First-principles data

| Compound | Symmetry | Theory | Result |
|---|---|---|---|
| CaY$_{3}$Si$_{8}$ | P-4m2 | r²SCAN | volume-normalised absorption cross-section of a small spherical particle in water over 400–700 nm 17 μm²/μm³; volume-normalised absorption cross-section of a small spherical particle in water over 700–1350 nm 5.2 μm²/μm³ |
| SrMg$_{9}$Cu$_{3}$ | C2/m | r²SCAN | width of the hyperbolic region 0.00 eV; average interband ε₂ between 800 and 2500 nm 53 |
| CuAl$_{3}$P$_{2}$Se$_{2}$ | P-4m2 | r²SCAN | rigidity modulus 39.3 GPa; elastic modulus 102 GPa; Poisson's ratio ν 0.29; D$_{calc}$ 3.59 g/cm3; inverse volume compressibility 81.0 GPa; Ranganathan–Ostoja-Starzewski anisotropy index 0.56 |
| SmNiGa | Pnma | r²SCAN | 5d orbital population per Sm atom (occupied states) 2.3; centroid of the occupied Sm 5d PDOS (E$_{F}$ = 0) -2.36 eV; 3d orbital population per Ni atom (occupied states) 8.8; centroid of the occupied Ni 3d PDOS (E$_{F}$ = 0) -1.84 eV; 4s orbital population per Ga atom (occupied states) 1.2; centroid of the occupied Ga 4s PDOS (E$_{F}$ = 0) -6.61 eV |